First-principles data

When In<sub>2</sub>AuAgS<sub>4</sub> (space group No. 17) is calculated with HSE06 (remark: doubtful: it includes the strain energy of another functional's geometry), the formation energy from the elements is -0.4 eV per atom.
When Sr2AgAuO4 (space group C2/m) is calculated with RPA@r²SCAN, the formation energy from the elements is -1.7 eV per atom.
We ran r2SCAN on GaCd<sub>2</sub>CuTe<sub>4</sub> (space group No. 121) and found that its formation energy from the elements is -0.4 eV per atom.
When Hf2ZrSn2Se10 (space group P-3m1) is calculated with optB88-vdW (remark: doubtful: it includes the strain energy of another functional's geometry), the formation energy from the elements is -1.0 eV per atom.
When KSbBr<sub>4</sub> (space group No. 12) is calculated with SevenNet-0+D3(BJ) (machine-learned potential), the formation energy from the elements is -1.3 eV per atom.
When CuCaAlSe3 (space group Cm) is calculated with PBEsol, the formation energy from the elements is -0.9 eV per atom.
When Tl<sub>7</sub>Pt<sub>3</sub> (space group No. 229) is calculated with PBEsol, the formation energy from the elements is -0.1 eV per atom.
We ran PBEsol on InScSe<sub>3</sub> (space group No. 10) and found that its formation energy from the elements is -0.8 eV per atom.
We ran r²SCAN-L on ordered Cd<sub>0.2</sub>Hg<sub>0.2</sub>Zn<sub>0.6</sub>S (space group No. 160) (remark: doubtful: it includes the strain energy of another functional's geometry) and found that its formation energy from the elements is -0.7 eV per atom.
When Co2WGe3 (space group P-4m2) is calculated with HSE06 (remark: doubtful: it includes the strain energy of another functional's geometry), the formation energy from the elements is 0.1 eV per atom.
We ran TM on Al<sub>5</sub>IrTi<sub>2</sub> (space group No. 12) and found that its formation energy from the elements is -0.4 eV per atom.
When ordered Ba<sub>0.75</sub>Ca<sub>0.25</sub>Se (space group No. 123) is calculated with RPA@r²SCAN, the formation energy from the elements is -2.3 eV per atom.
When RhNiCo<sub>8</sub>Ir<sub>2</sub> (space group No. 5) is calculated with r2SCAN (remark: doubtful: it includes the strain energy of another functional's geometry), the formation energy from the elements is 0.0 eV per atom.
We ran PBEsol on scheelite-type yttrium orthovanadate (space group No. 88) and found that its formation energy from the elements is -3.1 eV per atom.
We ran r2SCAN on ordered PbCdS<sub>0.5</sub>Se<sub>1.5</sub> (space group No. 156) and found that its formation energy from the elements is -0.6 eV per atom.
We ran r2SCAN on Al<sub>2</sub>NaAgTe<sub>4</sub> (space group No. 82) and found that its formation energy from the elements is -0.6 eV per atom.
When PbSn<sub>4</sub>Si<sub>3</sub> (space group No. 38) is calculated with r2SCAN, the formation energy from the elements is 0.2 eV per atom.
We ran PBEsol on MgHg2Te3 (space group Imm2) and found that its formation energy from the elements is -0.4 eV per atom.
When CoAu<sub>2</sub>MgC (space group No. 123) is calculated with PBEsol, the formation energy from the elements is 0.3 eV per atom.
We ran HSE06 on PbIr<sub>7</sub> (space group No. 225) (remark: doubtful: it includes the strain energy of another functional's geometry) and found that its formation energy from the elements is 0.2 eV per atom.
We ran r2SCAN on Zr2TiMoSi4 (space group Pm) and found that its formation energy from the elements is -0.7 eV per atom.
We ran PBEsol on Cu<sub>2</sub>Mg<sub>4</sub>S<sub>5</sub>O (space group No. 12) and found that its formation energy from the elements is -1.0 eV per atom.
We ran r2SCAN on TiAg<sub>2</sub>BaSSe<sub>3</sub> (space group No. 8) and found that its formation energy from the elements is -1.2 eV per atom.
When Na2MgHgF6 (space group R3) is calculated with LDA (remark: doubtful: it includes the strain energy of another functional's geometry), the formation energy from the elements is -2.9 eV per atom.